Calculations on the first transition state in the aqueous cleavage of the In-O bond of In(OH)F(H2O)-OIn(OH)2(H2O) (a cluster model of In2O3) by HCl (3 further explicit waters, etchant at 1 mol/L, its parts already together, a path on which the metal first binds the new group; at this point: In-Cl forms) with ωB97M-V/SMD//B3LYP-D4 yield a Wiberg index of the scissile In–O bond to the leaving group of 0.36 and a WBI(In–Cl, forming) of 0.21. With HSE06 on r²SCAN geometries, we obtain for an O atom (bonded to 3 In; 3.15 Å from the defect) at an O vacancy (charge +2; the missing O was bonded to 3 In; nearest metals In at 2.3 Å, In at 2.5 Å, In at 3.2 Å, In at 3.6 Å and In at 3.7 Å) in amorphous In-Zn oxide (In:Zn = 5:1) (remark: such values missed their lab check; a learned potential made the glass; includes a lasting rearrangement of the glass) an electric quadrupole coupling constant C_Q of the O-17 nucleus of 5.37 MHz. Calculations on the band of the skeletal bend at CH bonded to two C and Ru (mixed with the antisymmetric Ru-C stretch of CH bonded to two C and Ru; the lower in wavenumber of 2 such; 2 modes per cell) at the reacting site after the step RuCp2 → Ru(C5H5)* + C5H5* on bare Al(111) (1.1 nm² cell) with rev-vdW-DF2 (remark: not checked against measurements; the product may have lower forms) yield an out-of-plane IR intensity per cell of 0.0 km/mol. Calculations on SiH2I adsorbed on Ni-terminated δ-Ni2Si(100) (axes b < a < c) precovered with 5.7 Cl per nm² (1.05 nm² cell) with rev-vdW-DF2 (remark: this method missed its lab check on clean surfaces) yield a formation energy taking SiH4(g), HI(g) and H2(g) as reference states of -2.46 eV. With DD-RSH-CAM, we obtain for Au_Sb in tellurantimony (Sb2Te3) (remark: this charge state isn't settled) a nearest-neighbour distance dNN of Au (neighbour: Te), charge -2 of 2.68 Å and an off-centre displacement of the Au atom at charge -2 of 1.23 Å. Calculations on an O vacancy near the interface of HfO2/SiO2 on Si(110) (1.9 Å into the amorphous SiO2 from interface 1, the upper (110) face of Si against SiO2, at a site bonded to 2 Si, Fermi level at the VBM of Si, against O2 molecules) with HISS (remark: one site in one model; the defect moves or rebonds away from this site; not converged with the cell's size; not checked against measurements) yield a ΔHf (q = +2) of 5.21 eV. With r²SCAN molecular dynamics, we obtain for one impact of a neutral 15 eV Ar atom on unsupported monolayer h-BN (incident along the normal, aimed at a point 0.1 Å from the highest B atom, on a line that passes 0.10 Å from B at the top and 1.38 Å from N at the top, slab at 0 K) (remark: not checked against measurements; one trajectory, not a mean) a number of substrate bonds left broken of 0.00. Calculations on the reaction Te(C2H5)2(g) → TeC2H5* + C2H5* (dissociative adsorption; TeC2H5 goes to the Ga atom and C2H5 to the P atom) at two bonded surface atoms (bare Ga and bare P) on GaP(110) (clean surface) (cell area 1.25 nm²) with HSE06-D3(BJ)//r²SCAN+rVV10 (remark: r2SCAN+rVV10 missed its lab check on barriers) yield an energy barrier relative to the adsorbed reactants of 2.03 eV, a TS energy relative to isolated reactants of 0.31 eV and a reverse activation energy of 2.53 eV. Calculations on Ru_i in rutile MgF2 with DD-RSH-CAM (remark: a lower state may be missing; less sure for a partly filled d or f shell; the host's gap may be too wide; this method missed its lab check) yield a transition level ε(+2/+3) measured from the VBM of 6.40 eV, a transition level ε(+2/+3) measured down from the CBM of 7.81 eV, a transition level ε(+1/+2) measured from the VBM of 8.57 eV, a transition level ε(+1/+2) measured down from the CBM of 5.64 eV, a transition level ε(0/+1) measured from the VBM of 10.56 eV and a transition level ε(0/+1) measured down from the CBM of 3.65 eV. Calculations on the reaction Pb* + F* + Zn(C2H5)2(g) → Pb(C2H5)* + ZnF(C2H5)(g) at a top Pb atom (originally bonded to 7 F) on β-phase PbF2(111) (1.35 nm² supercell) with ωB97M-V//r²SCAN+rVV10 (remark: not checked against measurements; may include a rearrangement of the surface) yield a reaction energy for uptake of the ligand of 0.99 eV. Calculations on the reaction Hf(HCOO)2* + 2 F* → HfF2(HCOO)2(g) at the added Hf atom (originally bonded to 6 F) on HfF4(100) with one added HfF4 unit (1.52 nm² supercell) with r²SCAN+rVV10 (remark: not checked against measurements) yield an energy to desorb the etch product of 3.55 eV. Calculations on NO on an aminated monoclinic HfO2(001) slab with 3.8 bridging NH2 and 3.8 bridging OH per nm² (molecularly adsorbed at 0.95 per nm²) with ωB97M-V//r²SCAN+rVV10 (remark: not checked against measurements; the surface is metastable, as it has a lower form) yield an adsorption energy (negative if bound) of -0.31 eV. Calculations on an O atom (bonded to 2 In and 2 Ga; to 2 In and 1 Ga without the defect; 3.44 Å from the defect) at interstitial H (charge +1; as a hydroxyl; nearest metals Zn at 2.3 Å, In at 2.6 Å, In at 2.6 Å, In at 2.6 Å and In at 3.0 Å) in a-In–Ga–Zn–O with cation ratio In:Ga:Zn = 3:1:1 with LAK on r²SCAN geometries (remark: such values missed their lab check; a learned potential made the glass; the structure isn't a minimum in HSE06; includes a lasting rearrangement of the glass) yield an electric quadrupole coupling constant C_Q of the O-17 nucleus of -3.67 MHz. With PBEsol ΔSCF on r²SCAN+rVV10 geometries, we obtain for a surface Ge atom (bonded to 3 Ge, and to Ti of the adsorbate; 0.4 Å below the adsorbate-free surface's top heavy atom) beside the adsorbed product of the step TiCl4 → TiCl3* + Cl* on clean (100) surface of germanium with p(2×2) ordering of buckled dimers (areal coverage of 0.78 per square nanometer) (remark: its lab check passed, but had no case like this; a 3p hole stands in for the 3d one; the product may have lower forms) a BE(Ge 3d5/2) relative to E_vac of the surface prior to adsorption (single-line experimental calibration) of 33.60 eV and a Ge 3d5/2 core-level shift with respect to the substrate line of -0.22 eV. With binary-encounter-Bethe (BEB) theory on Hartree-Fock orbitals with an ωB97M-V threshold, we obtain for gaseous Y(iPr-fmd)3 (name: tris(N,N'-diisopropylformamidinato)yttrium) (remark: not checked against measurements) a maximum total ionisation cross section by electron impact of 69.4 Å² and an electron energy at the ionization cross section maximum of 76 eV. With HISS + transition-state theory with a kT/h prefactor, we obtain for near-interface regular La–O bond, a-La2O3 on a-HfO2 (0.9 Å into the amorphous HfO2 from interface 1, total charge 0, reaction: La-O + H2 → La-H + H-O) (remark: one path at one site in one model; the H2 is bound to the site; not checked against measurements) a lg(kf/s⁻¹), ZPE-corrected, at 125 °C of 7.2, a lg(kf/s⁻¹), ZPE-corrected, at 400 °C of 9.8, a log10 of the reverse-reaction rate per second with zero-point vibrational energy correction, 125 °C of 8.6 and a log10 of the reverse-reaction rate per second with zero-point vibrational energy correction, 400 °C of 10.6. With binary-encounter-Bethe (BEB) theory on G0W0 levels//ωB97X-D3(BJ), we obtain for gaseous SnH2(CO) (name: carbonyldihydridotin) (remark: not checked against measurements) a total EI cross section (10 eV) of 0.475 Å², a total EI cross section (12 eV) of 1.32 Å², a total EI cross section (15 eV) of 2.64 Å², a total EI cross section (20 eV) of 4.51 Å², a total EI cross section (30 eV) of 6.92 Å² and a total EI cross section (50 eV) of 8.35 Å². Calculations on the gas-phase conversion of Ti(CH3O)3Cl to Ti(CH3O)4 via protonolysis by CH3OH with release of HCl with transition-state theory with Eckart tunneling on PBE0-D3(BJ)//ωB97X-D3(BJ) (remark: the same calculation in ωB97M-V missed its lab check on rates) yield a log10(k∞/cm³ molecule⁻¹ s⁻¹) at 100 °C of -15.5, a log10(k∞/cm³ molecule⁻¹ s⁻¹) at 200 °C of -15.1, a log10(k∞/cm³ molecule⁻¹ s⁻¹) at 300 °C of -14.9 and a log10(k∞/cm³ molecule⁻¹ s⁻¹) at 400 °C of -14.8. Calculations on a C-site vacancy neighboring vanadium on the Si site in 4H-SiC in P6_3mc (C at the h site, Si at the k site, total moment 0 μB for q = -1 and 1 μB for q = -2, metastable geometry for q = -1) with HSE06 (remark: may be a broken-symmetry spin state; a lower electronic state was found; such values missed their lab check) yield an E(q = -1, Req of q = -2) − E(q = -1, Req of q = -1) of 0.42 eV, a Huang-Rhys parameter for charge state -1, from the relaxed geometry of charge state -2 of 8.1, an effective phonon energy ħΩ in charge state -1, along the -1/-2 configuration coordinate of 44 meV, an E(q = -2, Req of q = -1) − E(q = -2, Req of q = -2) of 0.43 eV, a Huang-Rhys parameter for charge state -2, from the relaxed geometry of charge state -1 of 7.9 and an effective phonon energy ħΩ in charge state -2, along the -1/-2 configuration coordinate of 47 meV. Calculations on Rh_Hf in ordered Hf0.5Zr0.5O2 in Pc (total magnetic moment 0 μB for q = -1 and 1 μB for q = -2) with DD-r²SCAN yield a transition level ε(−2/−1) measured from the VBM of 3.84 eV and a transition level ε(−2/−1) measured down from the CBM of 2.49 eV. Calculations on the aqueous cleavage of the Hf-O bond of Hf(OH)3-OTi(OH)3 (a cluster model of doped or mixed HfO2) by H3PO4 (3 further explicit waters, etchant at 1 mol/L, a path on which the metal first binds the new group) with r²SCAN-D4/SMD//B3LYP-D4 (remark: this method missed its lab check; the change with temperature is unreliable; the metal has fewer neighbors than in many solids, so may react far more easily than its film; the metal may hold too few waters; ωB97M-V's barriers on metals are below measured ones; forms with a further bridge, which can be much lower, were left out) yield a log10 of the Eyring rate constant per bond (s⁻¹) at 80 °C and 1 M etchant of 2.4 and a log10 of the Eyring rate constant per bond (s⁻¹) at 160 °C and 1 M etchant of 4.0. With RPBE//rev-vdW-DF2, we obtain for CH3OH on Ir(111) + 2.5 Me-amd/nm² precoverage (1.61 nm² cell, Me-amd: N,N'-dimethylacetamidinate) (remark: the same calculation in rev-vdW-DF2 missed its lab check on clean surfaces; the clean surface's cell may differ in width; it binds differently on the clean surface) an E_ads − E_ads(clean surface), positive if weaker of -0.15 eV. Calculations on an additional N atom in a-Mo2C (individual cell, highest-lying saddle on the easiest path for long-range transport, Mo at 1.87, 1.98, 2.05 Å, zero-point vibrational energy omitted) with PBEsol on rescaled r²SCAN geometries (remark: not checked against measurements; a saddle's energy may be too low, if the glass itself settled; a most stable site has a host atom moved to another place, and a lower one may have been missed; for H in metallic glasses such barriers are mostly above the measured ones; a learned potential made the glass) yield a diffusion barrier of 2.65 eV. Calculations on one impact of a neutral 75 eV Ar atom on Ru(0001) without adsorbates (normally incident, aimed 0.77 Å from a top-layer Ru atom and 1.30 Å from one 2.0 Å deep, substrate temperature 0 K, depths relative to the highest substrate atom, negative above it) with r²SCAN molecular dynamics (remark: one trajectory, not a mean) yield a projectile's kinetic energy 0.7 fs into the simulation of 75.02 eV, a projectile's kinetic energy 4.1 fs into the simulation of 74.95 eV, a projectile's kinetic energy 7.5 fs into the simulation of 74.76 eV, a projectile's kinetic energy 10.9 fs into the simulation of 73.56 eV, a projectile's kinetic energy 14.5 fs into the simulation of 63.56 eV and a projectile's kinetic energy 17.7 fs into the simulation of 32.60 eV.